First-principles data

WMoAs2I2, sheet / optB88-vdW (remark: doubtful) / work function 3.18 eV
Ta3MoSe5S3, atomically thin sheet / GGA-PBE / work function 5.52 eV
LaSbTe [P4/nmm], (100) slab, slab thickness = 6.5 Å / GGA-PBEsol / work function 4.27 eV
GeBiSbTe4, neutral Bi-on-Te antisite (next to 3 Bi) in a sheet, 28-atom cell / GGA-PBE (remark: doubtful) / work function 5.12 eV
RuRhCoAl3 [Amm2], (010) slab, slab thickness = 10.3 Å / r²SCAN / work function 4.77 eV
cubic dititanium carbide, (001) slab, slab thickness = 6.5 Å / GGA-PBE / work function 3.80 eV
VIr3 [Pm-3m], (111) surface, 8.8 Å film / GGA-PBE / work function 5.15 eV
rock-salt SnSe [Fm-3m], (110) surface, 6.4 Å film / HSE / work function 4.09 eV; vs measured: SnSe (Pnma): work function 3.9 eV
FeSi-type ruthenium monosilicide, (001) slab, slab thickness = 11.7 Å / GGA-PBE / work function 4.52 eV
L11 PtAg [R-3m], (10-10) surface, 4.9 Å film / GGA-PBE / work function 5.16 eV
Cs2TaCl6 [Fm-3m], (111) slab, slab thickness = 18.4 Å / GGA-PBE / work function 3.22 eV
Ag, (0001) film, about 14 Å thick / PW91 / work function 4.47 eV